G0W0@ωB97X-D3(BJ)//ωB97X-D3(BJ) gives gaseous RuF(NH2) (name: amidofluororuthenium) (remark: not checked against measurements) a binding energy of occupied level 1, counted from the highest, with levels of like energy grouped of 9.0 eV, a binding energy of occupied level 2, counted from the highest, with levels of like energy grouped of 9.3 eV, a binding energy of occupied level 3, counted from the highest, with levels of like energy grouped of 9.3 eV, a binding energy of occupied level 4, counted from the highest, with levels of like energy grouped of 9.8 eV, a binding energy of occupied level 5, counted from the highest, with levels of like energy grouped of 11.0 eV and a binding energy of occupied level 6, counted from the highest, with levels of like energy grouped of 11.3 eV.
G0W0@ωB97X-D3(BJ)//ωB97X-D3(BJ) gives gaseous TeCl(OtBu) (name: (tert-butoxo)chlorotellurium) a binding energy of occupied level 1, counted from the highest, with levels of like energy grouped of 8.2 eV.
G0W0@ωB97X-D3(BJ)//ωB97X-D3(BJ) predicts that gaseous SnEt (name: ethyltin) (remark: not checked against measurements) has a binding energy of occupied level 1, counted from the highest, with levels of like energy grouped of 6.7 eV, a binding energy of occupied level 2, counted from the highest, with levels of like energy grouped of 8.5 eV, a binding energy of occupied level 3, counted from the highest, with levels of like energy grouped of 8.8 eV, a binding energy of occupied level 4, counted from the highest, with levels of like energy grouped of 12.6 eV, a binding energy of occupied level 5, counted from the highest, with levels of like energy grouped of 12.9 eV and a binding energy of occupied level 6, counted from the highest, with levels of like energy grouped of 13.2 eV.
G0W0@ωB97X-D3(BJ)//ωB97X-D3(BJ) predicts that gaseous CrO2H(OiPr) (name: hydrido(isopropoxo)dioxochromium) (remark: not checked against measurements) has a binding energy of occupied level 1, counted from the highest, with levels of like energy grouped of 11.4 eV, a binding energy of occupied level 2, counted from the highest, with levels of like energy grouped of 11.6 eV, a binding energy of occupied level 3, counted from the highest, with levels of like energy grouped of 11.9 eV, a binding energy of occupied level 4, counted from the highest, with levels of like energy grouped of 12.4 eV, a binding energy of occupied level 5, counted from the highest, with levels of like energy grouped of 13.2 eV and a binding energy of occupied level 6, counted from the highest, with levels of like energy grouped of 13.4 eV.
G0W0@ωB97X-D3(BJ)//ωB97X-D3(BJ) gives gaseous VCl3(OEt) (name: trichloro(ethoxo)vanadium) (remark: not checked against measurements) a binding energy of occupied level 1, counted from the highest, with levels of like energy grouped of 9.4 eV, a binding energy of occupied level 2, counted from the highest, with levels of like energy grouped of 11.4 eV, a binding energy of occupied level 3, counted from the highest, with levels of like energy grouped of 11.4 eV, a binding energy of occupied level 4, counted from the highest, with levels of like energy grouped of 11.5 eV, a binding energy of occupied level 5, counted from the highest, with levels of like energy grouped of 11.7 eV and a binding energy of occupied level 6, counted from the highest, with levels of like energy grouped of 12.3 eV.
G0W0@ωB97X-D3(BJ)//ωB97X-D3(BJ) predicts that gaseous InMe3(PMe3) (name: trimethyl(trimethylphosphine)indium) has a binding energy of occupied level 1, counted from the highest, with levels of like energy grouped of 8.4 eV.
G0W0@ωB97X-D3(BJ)//ωB97X-D3(BJ) gives gaseous V(vinyl)4 (name: tetravinylvanadium) (remark: not checked against measurements) a binding energy of occupied level 1, counted from the highest, with levels of like energy grouped of 8.0 eV, a binding energy of occupied level 2, counted from the highest, with levels of like energy grouped of 9.6 eV, a binding energy of occupied level 3, counted from the highest, with levels of like energy grouped of 9.6 eV, a binding energy of occupied level 4, counted from the highest, with levels of like energy grouped of 10.0 eV, a binding energy of occupied level 5, counted from the highest, with levels of like energy grouped of 10.2 eV and a binding energy of occupied level 6, counted from the highest, with levels of like energy grouped of 10.2 eV.
G0W0@ωB97X-D3(BJ)//ωB97X-D3(BJ) predicts that gaseous ZrCl3(NCO) (name: trichloro(isocyanato)zirconium) (remark: not checked against measurements) has a binding energy of occupied level 1, counted from the highest, with levels of like energy grouped of 11.7 eV, a binding energy of occupied level 2, counted from the highest, with levels of like energy grouped of 12.1 eV, a binding energy of occupied level 3, counted from the highest, with levels of like energy grouped of 12.5 eV, a binding energy of occupied level 4, counted from the highest, with levels of like energy grouped of 12.7 eV, a binding energy of occupied level 5, counted from the highest, with levels of like energy grouped of 13.1 eV and a binding energy of occupied level 6, counted from the highest, with levels of like energy grouped of 13.6 eV.
G0W0@ωB97X-D3(BJ)//ωB97X-D3(BJ) predicts that gaseous SiMe2(NCO) (name: (isocyanato)dimethylsilicon) (remark: not checked against measurements) has a binding energy of occupied level 1, counted from the highest, with levels of like energy grouped of 8.0 eV, a binding energy of occupied level 2, counted from the highest, with levels of like energy grouped of 10.8 eV, a binding energy of occupied level 3, counted from the highest, with levels of like energy grouped of 11.5 eV, a binding energy of occupied level 4, counted from the highest, with levels of like energy grouped of 11.8 eV, a binding energy of occupied level 5, counted from the highest, with levels of like energy grouped of 12.2 eV and a binding energy of occupied level 6, counted from the highest, with levels of like energy grouped of 13.6 eV.
G0W0@ωB97X-D3(BJ)//ωB97X-D3(BJ) predicts that gaseous CdBr (name: cadmium monobromide) (remark: not checked against measurements) has a binding energy of occupied level 1, counted from the highest, with levels of like energy grouped of 8.4 eV, a binding energy of occupied level 2, counted from the highest, with levels of like energy grouped of 10.1 eV, a binding energy of occupied level 3, counted from the highest, with levels of like energy grouped of 11.1 eV, a binding energy of occupied level 4, counted from the highest, with levels of like energy grouped of 11.8 eV, a binding energy of occupied level 5, counted from the highest, with levels of like energy grouped of 18.7 eV and a binding energy of occupied level 6, counted from the highest, with levels of like energy grouped of 18.9 eV.
G0W0@ωB97X-D3(BJ)//ωB97X-D3(BJ) gives gaseous Ru(CO)4(CNMe) (name: tetracarbonyl(methyl isocyanide)ruthenium) (remark: not checked against measurements) a binding energy of occupied level 1, counted from the highest, with levels of like energy grouped of 7.7 eV, a binding energy of occupied level 2, counted from the highest, with levels of like energy grouped of 9.5 eV, a binding energy of occupied level 3, counted from the highest, with levels of like energy grouped of 13.4 eV, a binding energy of occupied level 4, counted from the highest, with levels of like energy grouped of 13.5 eV, a binding energy of occupied level 5, counted from the highest, with levels of like energy grouped of 14.6 eV and a binding energy of occupied level 6, counted from the highest, with levels of like energy grouped of 15.2 eV.
G0W0@ωB97X-D3(BJ)//ωB97X-D3(BJ) predicts that gaseous GaCl(NMe2) (name: chloro(dimethylamido)gallium) (remark: not checked against measurements) has a binding energy of occupied level 1, counted from the highest, with levels of like energy grouped of 8.6 eV, a binding energy of occupied level 2, counted from the highest, with levels of like energy grouped of 8.8 eV, a binding energy of occupied level 3, counted from the highest, with levels of like energy grouped of 11.5 eV, a binding energy of occupied level 4, counted from the highest, with levels of like energy grouped of 11.6 eV, a binding energy of occupied level 5, counted from the highest, with levels of like energy grouped of 11.8 eV and a binding energy of occupied level 6, counted from the highest, with levels of like energy grouped of 12.3 eV.